DFT results

[DFT (PBE)] yttrium dodecaboride (Fm3̄m), (001)-oriented surface, 3.7 Å film: average distance from each atom to its closest neighbor = 1.741 Å, slab thickness between the outermost nuclei = 2.455 Å, shortest interatomic distance = 1.649 Å
[PBE+D3(BJ)] HfPtS₂Te₂ (Pm), sheet, 2 layers: average distance from each atom to its closest neighbor = 2.528 Å, thickness between the outermost atoms = 9.402 Å, average spacing between neighboring layers = 6.046 Å
[DFT (PBEsol)] Li₂MgPb (P6₃/mmc), (0001)-oriented surface, 13.0 Å film: average distance from each atom to its closest neighbor = 2.834 Å, slab thickness between the outermost nuclei = 11.05 Å, shortest interatomic distance = 2.731 Å
[DFT (PBE)] rock-salt yttrium bismuthide (Fm3̄m), (001)-oriented surface, 12.7 Å film: average distance from each atom to its closest neighbor = 3.123 Å, slab thickness between the outermost nuclei = 9.838 Å, shortest interatomic distance = 3.070 Å